| compound | symmetry | system | method | remark | result |
|---|---|---|---|---|---|
| zincblende ZnSe | F$\bar{4}$3m | vacancy–vacancy complex (V$_{\mathrm{Se}}$–V$_{\mathrm{Se}}$), lowest-energy structure taken separately for each charge | HSE06 hybrid DFT | the pair may not be bound; not checked against measurements | lowest principal value of the force dipole tensor at defect charge q = +4, Fermi level at the top of the valence band (positive when it dilates the crystal) 21.6 eV; intermediate principal value of the force dipole tensor (elastic dipole, positive for dilation of the crystal) in the +4 charge state, E$_F$ at the valence band top 22.6 eV; maximum eigenvalue of the elastic dipole tensor P$_{ij}$ for q = +4 and E$_F$ = E$_{VBM}$ (positive = expansive) 23.0 eV |
| W substituting for Cu at the Σ5 (310)[001] symmetric tilt grain boundary in θ-CuAl2 | - | 2.2 solute atoms per nm² | r²SCAN + Landauer transport | this method missed its lab check on pure metals' clean boundaries; may include another fault beside the boundary; the solute changed the boundary's structure; may not be converged | additional specific resistance due to the solute 0.704 fΩ m²; area-normalized resistance 1.21 fΩ m²; electron reflection coefficient R (mean) 52.7 %; Landauer conductance per unit area 0.4368 ×10¹⁵ S/m² |
| interstitially incorporated Zn in amorphous Ga$_2$O$_3$ | - | Fermi level at the middle of the band gap | PBEsol on r²SCAN geometries | not checked against measurements; a learned potential made the glass | equilibrium charge state 2 e |
| baddeleyite (ZrO$_2$) | - | N–Mg complex (N$_{\mathrm{O}}$–Mg$_{\mathrm{Zr}}$), +2 charge state, spin-1/2, at the O site with 3 Zr neighbors at an average distance of 2.09 Å, near-C1 symmetry | DD-PBE0 on HSE06 geometries | - | spin population summed over all Mg atoms 0.02 electrons; spin population summed over all N atoms 0.55 electrons; spin population summed over all O atoms 0.38 electrons; spin population summed over all Zr atoms 0.06 electrons |
| wurtzite GaN | - | Mn–Li complex (Mn$_{\mathrm{Ga}}$–Li$_{\mathrm{Ga}}$), charge +1, spin 1/2, about Cs symmetry, nucleus: Ga with 4 N at 1.92 to 2.03 Å, 3.2 Å from the atom with the most spin, mean of 2 alike | PBEsol on HSE06 geometries | the ground state is unsure; may not be the lowest state of this charge; may be spin-contaminated; the isotropic part lacks core polarization | A$_{iso}$(⁶⁹Ga) 58.4 MHz; dipolar hyperfine coupling T(⁶⁹Ga) (A∥ = A$_{iso}$ + 2T) 5.16 MHz |
| amorphous mixed oxide of indium, gallium and zinc in the atomic proportions 2:1:2 | - | Zn atom (bonded to 4 O; 3.78 Å from the defect) at interstitial H (charge -1; as a hydroxyl; nearest metals Zn at 2.4 Å, In at 2.5 Å, Zn at 2.6 Å, Zn at 3.0 Å and In at 3.0 Å) | HSE06 on r²SCAN geometries | such values missed their lab check; a learned potential made the glass; it may ionize in a larger cell; metals trap two of the electrons, and in HSE06 such forms are almost never as stable as charge +1; includes a lasting rearrangement of the glass | C_Q(⁶⁷Zn) -20.9 MHz |
| α-cristobalite SiO2(101) with 4.9 single silanols per nm² | - | band of the O-H stretch of weakly hydrogen-bonded OH bonded to Si (one mode per cell) at the reacting site after the step O-HfCl3* + Me2NNH2 → O-HfCl2(NHNMe2)* + HCl (earlier: HfCl4 binds at O-H and loses Cl as HCl), 1.6 nm² cell | rev-vdW-DF2 | such values missed their lab check in r2SCAN+rVV10; the product may have lower forms | harmonic vibrational wavenumber ν̃ 3647 cm^-1 |
| amorphous oxide of Ga and Zn in the atomic ratio 5:1 | - | O atom (neighbours Ga at 1.84 Å (which has 3 O), Ga at 1.86 Å (4 O), Zn at 1.87 Å (4 O); 2.96 Å from the defect) at an O vacancy (charge 0; the missing O was bonded to 3 Ga; nearest metals Ga at 1.5 Å, Ga at 1.6 Å, Ga at 2.2 Å, Ga at 3.4 Å and Ga at 3.7 Å) | LAK with a full core hole on r²SCAN geometries | such values missed their lab check; a learned potential made the glass | defect-induced shift of the same atom's O K-edge onset -0.12 eV; centre-of-gravity shift of the O K-edge absorption spectrum with respect to the same atom in the defect-free cell -0.15 eV |
| elementary step MoO$_2$(acac)2(ads) → MoO(acac)2(ads) + O(ads) on H-precovered Mo(110) (4.6 H per nm²) | - | 1.75 nm² cell, acac: acetylacetonate | RPBE//rev-vdW-DF2 | it binds differently on the clean surface | change in transition-state energy from the clean surface, with both energies relative to the gas -0.07 eV |
| gas-phase formation of Re(CH$_3$)Cl$_4$ and Al(CH$_3$)$_2$Cl from ReCl$_5$ and Al(CH$_3$)$_3$ via ligand exchange | - | - | transition-state theory with Eckart tunneling on ωB97M-V//ωB97X-D3(BJ) | not checked against measurements; in ωB97M-V at 300 °C it's limited by collisions, so only an upper bound; a far lower saddle may exist; overstated, as the saddle lies below the reactants; a second search found a slower path, over a saddle; strong spin-orbit coupling is left out | base-10 logarithm of the high-pressure-limit probability of reaction per collision at 100 °C 0.0; base-10 logarithm of the high-pressure-limit probability of reaction per collision at 200 °C 0.0; base-10 logarithm of the high-pressure-limit probability of reaction per collision at 300 °C -0.1; base-10 logarithm of the high-pressure-limit probability of reaction per collision at 400 °C -0.4 |
| gas-phase dissociative ionization e⁻ + LaCl3(py) → LaCl2(py)⁺ (rearranged) + Cl + 2 e⁻ | - | py: pyridine | r²SCAN-D4//ωB97X-D3(BJ) | not checked against measurements | minimum energy thermochemically required for the reaction at 0 K 10.37 eV |
| gas-phase silylation reaction Pt(CH$_3$)$_2$(cod) + SiHCl$_3$ ⟶ Pt(SiCl$_3$)(CH$_3$)(cod) + CH$_4$ | - | cod: 1,5-cyclooctadiene | ωB97M-V//ωB97X-D3(BJ) | not checked against measurements | relative enthalpy ΔH of the singlet TS in step 2 of 2 at 298 K (separated reactants as zero) 28.0 kJ/mol |
| Si(111) with every top Si atom bearing a single H | - | etch step (*Si)SiF3 + HF(g) + HF(g) → *SiH + HF(g) + SiF4(g) (HF breaking the last Si-Si back bond, with a second HF as the proton's relay; once the site has reacted with 2 HF), 1.15 nm² supercell | ωB97M-V//r²SCAN+rVV10 with a CCSD(T) cluster correction | r2SCAN+rVV10 missed its lab check on barriers; the relay never takes the proton | E$_a$,rev (from the adsorbed products) 3.68 eV |
| 4H-SiC | P63mc | Mg on Si's site next to P on C's site, on the quasi-cubic site of C and the quasi-cubic site of Si, net spin 1 μB at charge 0 and 0 μB at charge -1 | HSE06 hybrid DFT | such values missed their lab check | lattice relaxation energy in charge state 0, starting from the relaxed structure of charge state -1 0.35 eV; Huang–Rhys factor for lattice relaxation after the charge-state change -1 → 0, evaluated in charge state 0 5.6; effective phonon energy ħΩ in charge state 0, along the 0/-1 configuration coordinate 55 meV; lattice relaxation energy in charge state -1, starting from the relaxed structure of charge state 0 0.41 eV; Huang–Rhys factor for lattice relaxation after the charge-state change 0 → -1, evaluated in charge state -1 6.1; effective phonon energy ħΩ in charge state -1, along the 0/-1 configuration coordinate 60 meV |
| gas-phase ligand exchange via proton transfer PtF$_6$ + CH$_3$CH(CH$_3$)OH → Pt(CH$_3$CH(CH$_3$)O)F$_5$ + HF | - | - | r²SCAN-D4 on a saddle from the learned potential OrbMol-v2 | not checked against measurements; DFT didn't confirm this saddle; strong spin-orbit coupling is left out | electronic energy of the step 1 of 2 transition state on the triplet surface relative to separated reactants -12.2 kJ/mol |
| amorphous-phase Y$_2$O$_3$ | - | one He atom, at one cell's bottleneck, in a ring of 4 Y and 4 O atoms, centred 2.01 Å from the nearest atom of the undisturbed glass, closest contact He to O 2.20 Å, at the transition state | r²SCAN+rVV10 | a learned potential made the glass | rigid-host harmonic ω$_{max}$ of the guest 590 cm^-1; 2nd largest harmonic wavenumber of the guest species with the host immobilized 240 cm^-1 |
| sodium adatom on titanium (0001) | - | - | RPBE | the same calculation in r2SCAN+rVV10 missed its lab check on metal adatoms | adatom adsorption energy, E$_{ads}$ = E(slab+atom) − E(slab) − E(atom) -1.675 eV |
| InP | F$\bar{4}$3m | O_i at the P-terminated core of the 30° Shockley partial, Burgers vector 1/6⟨112⟩, line along ⟨110⟩, glide plane (111), core structure: glide set, with its core atoms paired along the line, one defect per 16.7 Å of line | r2SCAN meta-GGA | - | nearest-neighbor distance of O in bulk, q = 0 1.58 Å; q_Löwdin(O), bulk, defect charge 0 -0.77 e; relaxation volume in the bulk, charge state 0 13.8 Å^3 |
| amorphous mixed oxide of indium, gallium and zinc in the atomic proportions 2:1:3 | - | Zn atom (bonded to 4 O; 3.88 Å from the defect) at an O vacancy (charge +2; the missing O was bonded to 1 In, 1 Ga and 2 Zn; nearest metals Zn at 2.1 Å, Zn at 2.3 Å, In at 2.4 Å, Ga at 2.4 Å and Zn at 3.3 Å) | r2SCAN meta-GGA | not checked against measurements; a learned potential made the glass; without the cell's charged background, about 0.2 eV higher per unit of positive charge; with the core hole its sign may differ | initial-state Zn 1s binding energy relative to the average for zinc in the defect-free film 0.06 eV; change in the atom's initial-state Zn 1s binding energy on introducing the defect 0.15 eV |
| cleavage of the Si–Ge bond by aqueous HF$_2$⁻ in the Si(SiH$_3$)$_2$(OH)-GeH$_3$ cluster model of SiGe | - | microsolvated by 3 extra waters, 1 mol/L etchant, associative route | ωB97M-V/SMD//B3LYP-D4 | this method missed its lab check; the change with temperature is unreliable; ωB97M-V's barriers for Ge and SiGe are far above those from measured etch rates | ΔG‡ at 80 °C (maximum rise in G from the reactants or any prior minimum) 60.2 kJ/mol; log10 of the Eyring rate constant per bond (s⁻¹) at 80 °C and 1 M etchant 4.0 |
| initially bare ZrN(100), after replacing 1.2 N per nm² by 2 O each | - | removal of one surface atom as Zr(g), 0.84 nm² cell | rev-vdW-DF2//r²SCAN+rVV10 | not checked against measurements; an upper bound | removal energy at the easiest site found, with any ligands taken from the surface 8.80 eV |
| diffusion of chlorine in bulk copper | - | - | RPBE+D4 | the same calculation in r2SCAN missed its lab check | energy of substitutional Cl relative to the lowest-energy Cl configuration there 0.00 eV; relative stability of the Cl_Cu–V_Cu pair (energy above the most stable Cl state there) 0.91 eV |
| initially bare Al(100), after adsorbing 3.1 Br per nm² | - | reaction Br(g) → Br(surface), 1.27 nm² cell | r²SCAN+rVV10 | this method missed its lab check; a rebuilt layer, which a real surface needn't reach | mean reaction energy between zero coverage and this coverage -3.21 eV |
| (Si, C)-codoped Al$_{0.75}$Sc$_{0.25}$N in the layered hexagonal structure (buckling fixed at zero, 2.08% cation and 2.08% anion substitution, respectively) | - | fully relaxed Al$_{35}$Sc$_{12}$SiCN$_{47}$ supercell, one special quasi-random structure | r2SCAN meta-GGA | the same calculation in HSE06 missed its lab check | calculated E$_{gap}$ (counting any defect levels) 2.15 eV |
| ordered Hf$_{0.5}$Zr$_{0.5}$O$_2$ | Cmmm | Se at the O position, Wyckoff site 4j, coordinated by 2 Hf and 1 Zr at an average distance of 2.10 Å, chemical potentials of the pure elements | HSE06 hybrid DFT | not checked against measurements | ΔH$_f$ (E$_F$ = E$_{VBM}$ + E$_g$/2) 5.91 eV; lowest-formation-energy charge state at midgap 0.00 e; energy of formation for net charge +4 with the electron chemical potential at the VBM -2.74 eV; energy of formation for net charge 0 with the electron chemical potential at the VBM 5.91 eV |
| ($\bar{1}$11) surface of monoclinic HfO$_2$, hydroxylated with 2.3 terminal and 2.3 bridging OH per nm² | - | reaction O-AlEt2* + H2O → O-AlEt(OH)* + C2H6 (co-reactant's ligand exchange; following O-H* + AlEt3 → O-AlEt2* + C2H6; the grafted Al is bonded to one O and one OH of the surface), cell area 1.31 nm² | r²SCAN+rVV10 | - | E$_{HOMO}$ (slab, vs. vacuum, after reaction, any gas product removed) -6.40 eV; vacuum-aligned lowest empty level of the slab after reaction and purge of any gaseous product -2.00 eV; outward dipole moment change Δμ per cell after the reaction step, relative to the surface before it, excluding any gas-phase product 0.11 e Å |
| boron and yttrium co-doped zinc blende AlN, 4.17 at.% B and 4.17 at.% Y on the cation sublattice | - | fully relaxed Al$_{44}$B$_2$Y$_2$N$_{48}$ supercell, one special quasi-random structure | r2SCAN meta-GGA | not checked against measurements | a-axis length 4.378 Å |
| Al$_3$Ni$_2$ | P$\bar{3}$m1 | vacancy-mediated Co diffusion, Ni-site substitutional–vacancy pair, vacancy also on the Ni site | PBEsol on r²SCAN geometries | the same calculation in r2SCAN missed its lab check | activation energy of diffusion at a fixed vacancy concentration 2.75 eV |
| alpha-quartz GeO$_2$ | P3$_1$21 | vacancy–Y complex (V$_{\mathrm{O}}$–Y$_{\mathrm{Ge}}$), lowest-energy structure taken separately for each charge | HSE06 hybrid DFT | not checked against measurements | lowest principal value of the force dipole tensor at defect charge q = +1, Fermi level at the top of the valence band (positive when it dilates the crystal) -1.5 eV; intermediate principal value of the force dipole tensor (elastic dipole, positive for dilation of the crystal) in the +1 charge state, E$_F$ at the valence band top 0.7 eV; maximum eigenvalue of the elastic dipole tensor P$_{ij}$ for q = +1 and E$_F$ = E$_{VBM}$ (positive = expansive) 3.9 eV |
| cyclo[CH2CH2CH2CH2CH2] adsorbed on Sc/Si-terminated ScSi(010) (axes c < a < b) | - | - | optB88-vdW//rev-vdW-DF2 | the same calculation in rev-vdW-DF2 missed its lab check on binding energies | Gibbs free energy change on adsorption (harmonic) at 200 °C and 10 Pa 0.63 eV; Gibbs free energy change on adsorption (harmonic) at 300 °C and 10 Pa 0.89 eV; Gibbs free energy change on adsorption (harmonic) at 400 °C and 10 Pa 1.14 eV |
| orthorhombic (Pca2_1) ZrO$_2$(001) ferroelectric capacitor with W(110) electrodes at zero bias | - | 8 cation planes thick, bcc W strained to fit the film, abrupt single-domain model, polarization counted from cubic fluorite, with 1/2 O added and 1/2 H added for each outermost cation at its top interface, polarized toward the top interface | TASK on r²SCAN+rVV10 geometries | not checked against measurements | out-of-plane electric field E$_{film}$ (negative if opposed to the polarization P) -1.3 MV/cm |
| SrTiO$_3$ (perovskite, 8 f.u. cell, 6 Ca in place of Sr, 6 Hf in place of Ti) | - | single stress-free SQS cell, P1, axes a$_{pc}$ ≤ b$_{pc}$ ≤ c$_{pc}$ | PBEsol on r²SCAN+rVV10 geometries | not checked against measurements | ⟨Z*$_{aa}$⟩ of Sr 2.42 e; average Born dynamical charge of Sr along b 2.48 e; average Born effective charge of Sr along the c axis 2.52 e; ⟨Z*$_{aa}$⟩ of Ca 2.41 e; average Born dynamical charge of Ca along b 2.45 e; average Born effective charge of Ca along the c axis 2.49 e |